First-principles data

compound & symmetry & method & remark & result \\
\hline
GeSnSSe & Pmm2 & r2SCAN+rVV10 & doubtful & harmonic average of the effective mass of holes over crystal directions 0.166 m_e \\
Pb$_3$CdSe$_2$Te$_2$ & R3m & DFT-r2SCAN & - & length of lattice vector a 4.413 Å; lattice constant c 43.17 Å; theoretical density 7.848 g/cm³; average nearest-neighbor distance 3.067 Å \\